{"compound": "Ba2ZrTiO6", "space_group": "Fm-3m", "system": "+1.5% uniaxial strain along [111], other dimensions held", "method": "DFT (PBEsol)", "static dielectric constant": 188.2}
{"compound": "CsTiO6I", "space_group": "P312", "system": "-1% biaxial strain in the (0001) plane", "method": "r2SCAN+D3(BJ)", "static dielectric constant": 9.2}
{"compound": "LiLa2AuO2Te2", "space_group": "P-4m2", "method": "r2SCAN meta-GGA", "static dielectric constant": 20.6}
{"compound": "K2Li2TiTe4", "space_group": "C222", "method": "r2SCAN meta-GGA", "static dielectric constant": 11.2}
{"compound": "RbGaC2O6", "space_group": "R-3", "method": "DFT (PBEsol)", "static dielectric constant": 7.3}
{"compound": "MgIn2SiO6", "space_group": "R-3", "method": "DFT (PBEsol)", "static dielectric constant": 21.8}
{"compound": "Ca2WO5", "space_group": "C2", "method": "r2SCAN meta-GGA", "static dielectric constant": 9.3}
{"compound": "ordered Mg0.5Cd0.5Ga2O4", "space_group": "F-43m", "method": "DFT (PBEsol)", "static dielectric constant": 10.9}
{"compound": "Mg2LiTlSe4", "space_group": "Cm", "method": "r2SCAN meta-GGA", "remark": "doubtful", "static dielectric constant": 10.0}
{"compound": "Ba2CaCdC4O12", "space_group": "Pm", "method": "r2SCAN meta-GGA", "static dielectric constant": 9.3}
{"compound": "Rb4TlF5", "space_group": "I4", "method": "DFT (PBEsol)", "static dielectric constant": 11.9}
{"compound": "MgHfIrIn", "space_group": "F-43m", "method": "r2SCAN meta-GGA", "static dielectric constant": 33.5}
{"compound": "Al2CTe", "space_group": "I-42d", "method": "DFT (PBEsol)", "remark": "doubtful", "static dielectric constant": 14.4}
{"compound": "ferroelectric LiNbO3", "experiment": "static permittivity = 28 (single crystal, along polar axis)", "method": "r2SCAN meta-GGA", "static dielectric constant": 34.3}
{"compound": "Ta2O5", "space_group": "Pmmn", "experiment": "Ta2O5 (phase not stated): static permittivity = 25 (bulk material)", "method": "DFT (PBEsol)", "remark": "doubtful: two programs disagree under PBEsol", "static dielectric constant": 59.8}
{"compound": "K2LaYO4", "space_group": "P2/m", "system": "+1.12% shear strain between [010] and [001]", "method": "DFT (PBEsol)", "static dielectric constant": 17.2}